First-principles data

| formula | symmetry | system | functional | remark | CBM depth below vacuum [eV] | experiment |
|---|---|---|---|---|---|---|
| MoPBr | - | sheet | PW91 | doubtful | 3.31 | - |
| rhombohedral AlO₃Y(112̄0) | R3̄c | film 10.5 angstroms in thickness | HSE | - | 1.99 | - |
| rock-salt ScN | Fm-3m | (001) surface, 4.5 Å film | PW91 | - | 2.62 | - |
| rutile O₂Sn(100) | P4₂/mnm | film 9.5 angstroms in thickness | PBE+D3 | - | 7.01 | O2Sn (rutile, P42/mnm): electron affinity = 4.5 eV (approximate, from conduction band minimum versus vacuum) |
| wurtzite AlN(101̄0) | P6₃mc | film 8.1 angstroms in thickness | HSE06@PBE | - | 2.77 | AlN (P63mc): electron affinity = 1.9 eV |
| Janus SSeSn | - | 2D form, 4L | r2SCAN+D3(BJ) | doubtful | 5.06 | - |
| gamma-AlHO₂ | Cmc2₁ | 2D form, 3L | HSE06@PBE | - | 0.97 | - |
| β-RuP4 | P-1 | (001) surface, 18.6 Å film | GGA-PBE | - | 4.63 | - |
| tetragonal InLiO₂(110) | I4₁/amd | film 9.2 angstroms in thickness | HSE06@PBE | - | 3.56 | - |
| InGaSe2 | - | sheet | HSE | doubtful | 3.96 | - |
| orthorhombic ordered Ge₀.₅Si₀.₅O₂(100) | Pmn2₁ | film 8.3 angstroms in thickness | GGA-PBE | - | 5.67 | - |
| FeB-type LaSi(010) | - | film 4.0 angstroms in thickness | WC | - | 1.95 | - |